According to DFT-r2SCAN, RuFeCo4 [Pmmm] has a mean density of states in a window of roughly ±0.2 eV centred on EF of 0.862 states/eV per atom, a spin polarization ratio near the Fermi energy of -32.39 % and a maximum spin magnetic moment on a single atom of 2.778 μ_B.
At the r2SCAN+rVV10 level, Sc4AgNi2Mg [R-3m] shows a mean density of states in a window of roughly ±0.2 eV centred on EF of 0.758 states/eV per atom.